{"compound": "Cd6STe5", "space_group": "C222, No. 21", "system": "neutral antisite S on the Te sublattice (site 1 of 3), 24-atom cell, μ_i = μ_i(pure element)", "method": "MACE-MPA-0 (machine-learned potential)", "defect formation enthalpy ΔH_f [eV]": -0.05}
{"compound": "Al4Co4Ni4Cu3Ag", "space_group": "Immm, No. 71", "method": "PBEsol+DMFT", "largest paramagnetic-state d-shell local moment at long times [μ_B]": 0.532, "maximum equal-time d-shell moment [μ_B]": 1.454, "quasi-particle mass in units of the bare band mass": 1.800}
{"compound": "In2AlGaNAs3", "space_group": "Aem2, No. 39", "method": "HSE06 hybrid DFT", "remark": "doubtful: it includes the strain energy of another functional's geometry", "enthalpy of formation [eV per atom]": -0.32}
{"compound": "Sr3Cd2P4", "space_group": "C2/m, No. 12", "system": "(010)-oriented surface, film thickness 4.3 Å", "method": "DFT-LDA", "theoretical smallest valence-to-conduction band gap at the same k-point [eV]": 0.522}
{"compound": "Ti5Si3O", "space_group": "P6_3/mcm, No. 193", "method": "r2SCAN meta-GGA", "DOS within ~0.4 eV of E_F [states/eV per atom]": 0.504}
{"compound": "Zn2In3", "system": "(100) film, about 11 Å thick, with Mg for the outermost In", "method": "DFT-LDA", "vacuum work function [eV]": 4.04}
{"compound": "InGa2Al2P5", "space_group": "Cm, No. 8", "system": "neutral missing P atom (next to 1 Al, 2 Ga and 1 In), 30-atom supercell", "method": "GGA-PBEsol", "theoretical widest DOS gap near the Fermi level E_F [eV]": 0.631, "theoretical energy separation between the highest filled and lowest empty states [eV]": 0.000}
{"compound": "Hf3ZrNi4Ga2Sb2", "space_group": "C2, No. 5", "method": "HSE06 hybrid DFT", "mean bond length at the Zr site for 10-fold coordination [angstrom]": 2.823, "mean bond length at the Hf site for 10-fold coordination [angstrom]": 2.816}
{"compound": "CaTcF6", "space_group": "Fm-3m, No. 225", "system": "(110)-oriented surface, film thickness 8.8 Å", "method": "GGA-PBEsol", "vacuum work function [eV]": 4.88}
{"compound": "K2NiCl4", "space_group": "I4/mmm, No. 139", "system": "(100)-oriented surface, film thickness 11.8 Å", "method": "HSE06 hybrid DFT", "remark": "doubtful: the cells may be in different spin or electronic states, so their differences needn't come from the stated change", "surface formation energy [J/m2]": 0.23}
{"compound": "Co2RhNiAgAl5", "space_group": "Amm2, No. 38", "method": "DFT-LDA", "DOS within ~0.4 eV of E_F [states/eV per atom]": 0.421}
{"compound": "Ti3S", "space_group": "Cmcm, No. 63", "system": "(010)-oriented surface, film thickness 9.2 Å", "method": "HSE06 hybrid DFT", "remark": "doubtful: it includes the strain energy of another functional's geometry", "surface formation energy [J/m2]": 2.26}